Calculated properties

Ag$_5$CuSn$_2$ (space group Pmm2), -3% biaxial strain in (100), no Poisson relaxation by PET-OMAD-S (machine-learned potential) -> strain energy 23.17 meV per atom, direction-averaged in-plane stress σ$_{ip}$ (positive for tension) -7.703 GPa
HfSiC$_2$ (space group P6$_3$mc) by r2SCAN meta-GGA -> theoretical smallest valence-to-conduction band gap at the same k-point 1.383 eV
NaH$_2$As$_3$O$_9$ (space group P$\bar{1}$), +1% biaxial strain in (001), no Poisson relaxation by DFT (PBEsol) -> theoretical smallest valence-to-conduction band gap at the same k-point 2.735 eV
TiCo (space group Pm$\bar{3}$m) by WC -> density of states N(E) averaged over approximately E$_F$ ± 0.2 eV 1.087 states/eV per atom, average electron speed at the Fermi level 3.295 10⁵ m/s, degree of spin polarisation around E$_F$ 13.19 %, largest atomic spin magnetic moment 0.720 Bohr magnetons
AgInAsCl (space group I2$_1$2$_1$2$_1$), biaxially strained by -1% in the (001) plane by DFT (PBEsol) (remark: doubtful: the gap is so narrow that the bands may be crossed or inverted) -> theoretical bandgap 0.05 eV
TiNbRu$_2$ (space group P4/mmm), +2% biaxial strain in (001), no Poisson relaxation by DFT (PBEsol) -> density of states N(E) averaged over approximately E$_F$ ± 0.2 eV 0.959 states/eV per atom, average electron speed at the Fermi level 3.261 10⁵ m/s, strain energy 16.79 meV per atom, direction-averaged in-plane stress σ$_{ip}$ (positive for tension) 9.536 GPa
InGa$_3$Al$_2$N$_6$ (space group P3m1), biaxially strained by +0.75% in the (0001) plane by PBE+D4 -> m$_e$* 0.18 mₑ
EuCdZnP$_2$ (space group P3m1), +3% biaxial strain in (11$\bar{2}$0), no Poisson relaxation by DFT (PBEsol) (remark: doubtful) -> density of states N(E) averaged over approximately E$_F$ ± 0.2 eV 0.350 states/eV per atom, degree of spin polarisation around E$_F$ 85.21 %
CdHgSe2 (space group P-4m2) by PET-OMAD-S (machine-learned potential) -> C44 21.76 GPa, Poisson's ratio (Hill) 0.369, longitudinal sound velocity v$_l$ (polycrystalline) 3.196 km/s, polycrystalline transverse sound velocity 1.457 km/s, Debye temperature from elastic wave velocities 160.2 K
Sc2Ga3BN6 (space group Cm) by PET-OMat-S (machine-learned potential) -> enthalpy of formation -0.80 eV atom⁻¹
Li$_2$Pr$_2$Cr$_3$O$_{10}$ (space group C2/m) by PBE+U -> a-axis lattice constant 5.448 Å, b 25.44 Å, unit-cell parameter c 3.855 Å, conventional-cell β 134.9 degrees
Sn$_3$Se$_4$Te$_2$ (space group P$\bar{3}$m1), biaxially strained by -1% in the (0001) plane by PBEsol+D3(BJ) (remark: doubtful: the k-mesh, or the interpolation on it, may be too coarse) -> density of states N(E) averaged over approximately E$_F$ ± 0.2 eV 0.285 states/eV per atom